First-principles data

r²SCAN on HSE06 geometries gives a nearest-neighbor V_N–Mn_Ga pair in gallium mononitride (charge -1, spin 2, about C1 symmetry, nucleus: Ga with 3 N at 1.96 to 2.00 Å, 2.82 Å from the atom with the most spin) (remark: may be spin-contaminated; the sign means little, as η is near 1) an e²qQ/h for ⁶⁹Ga of -12.6 MHz.
DD-PBE0 on HSE06 geometries gives Be on Ga's site next to Ge on Ga's site in beta-Ga2O3 [C2/m] (charge +1, spin 1/2, on the Ga site with 4 O at a mean 1.84 Å and the Ga site with 4 O at a mean 1.84 Å, about C1 symmetry, nucleus: Ga with 6 O at 1.94 to 2.09 Å, 4.17 Å from the atom with the most spin) an e²qQ/h for ⁶⁹Ga of 9.50 MHz and an atomic spin population (Voronoi partitioning) of 0.000 electrons.
r²SCAN on HSE06 geometries predicts that a nearest-neighbor Li_Zn–Al_Zn pair in monoclinic indium gallium zinc oxide [P2/m] (Ga and Zn ordered in rows, charge +1, spin 1/2, about C1 symmetry, nucleus: Ga with 5 O at 1.87 to 2.12 Å, 1.92 Å from the atom with the most spin) (remark: the sign means little, as η is near 1) has an e²qQ/h for ⁶⁹Ga of 9.98 MHz.